Calculated properties

According to r2SCAN meta-GGA, ytterbium trialuminide in P63/mmc has a ρ_calc of 5.47 g/cc, an energy relative to the most stable decomposition products of 25 meV per atom, a cohesive energy E_c of 3.56 eV atom⁻¹ and an electronic DOS g(E_F) of 0.46 per eV per atom. When YbAl3 (Pm-3m) is measured, the density is 5.683 g/cm³ (X-ray density).

According to r2SCAN+rVV10, the (100) surface of ε-Cu3Sn in Pmmn has a work function φ of 4.73 eV.

At the r2SCANh level, InCrNbO7 in P-3 shows a calculated VBM–CBM gap of 3.20 eV.

At the r2SCAN+rVV10 level, Hg3Zn3Se4S2 in C2 shows a G-modulus of 21 GPa and an E-modulus of 55 GPa.

At the r2SCAN meta-GGA level, BaSrPtGaO2 in P4/nmm shows a ρ_calc of 7.57 g/cc, an energy relative to the most stable decomposition products of 89 meV per atom, a cohesive energy E_c of 5.06 eV atom⁻¹ and an electronic DOS g(E_F) of 0.13 per eV per atom.

At the r2SCAN meta-GGA level, Ca16Hf15TeO48 in P1 shows an E-modulus of 229 GPa.

At the r2SCAN meta-GGA level, Nb3AlC2 in P63/mmc shows a K_0 of 213 GPa.

At the r2SCAN meta-GGA level, the He_{i} defect in KHf4Ta2N9 in C2/m shows a He binding energy (one added atom) of -0.03 eV, a change in cell volume induced by one extra helium atom of 1.6 Å3 and a ΔM_tot of the cell on adding one He atom of 0.00 Bohr magnetons.

According to r2SCAN meta-GGA, the (321) face of NiZnAs in P-43m (non-spin-polarized) has a specific surface energy of 1.04 J/m^2.

According to r2SCAN meta-GGA, the (11-20) surface of MgNi3Cu2 in R3m has a specific surface energy of 1.76 J/m^2.

At the r2SCAN meta-GGA level, Sr2ZnTeO6 in P21/c shows a K_0 of 139 GPa.

According to r2SCAN meta-GGA, Pd4Sb in R-3m has a volume of 16.0 Å³/atom.